Computed values

At the PET-OMat-S+D3(BJ) (machine-learned potential) level, trigonal Al3As2Sb in P3m1 (biaxially strained by -1.5% in the (11-20) plane) shows a min. optical phonon freq. at Γ (imag. as negative) of 44.59 1/cm.
According to PET-OMat-S (machine-learned potential), tetragonal NiSi2Ta in I4/mmm has a min. optical phonon freq. at Γ (imag. as negative) of -140.8 1/cm.
According to MACE-MPA-0 (machine-learned potential), ScInAl2S6 in R3 has a min. optical phonon freq. at Γ (imag. as negative) of 90.59 1/cm.
At the PET-OMat-S (machine-learned potential) level, orthorhombic AuMg6Sb in Amm2 shows a min. optical phonon freq. at Γ (imag. as negative) of 41.65 1/cm.